With r²SCAN, we obtain for Li8Pt in I4/mmm, #139 (remark: doubtful) a volume of 17 Å3/atom.

With PET-OMAD-S (machine-learned potential), we obtain for PbW3 in Pm-3n, #223 a speed of sound (longitudinal, polycrystalline) of 4.407 km/s, a vt (polycrystal) of 2.195 km/s and a Debye characteristic temperature from elastic data of 284.7 K.

With LDA, we obtain for Pb2SeTe in Fd-3m a formation energy of -0.5 eV per atom.

With HSE06, we obtain for CdCs2F6Zn in I4/mmm, #139 a calculated electronic band gap of 5.6 eV.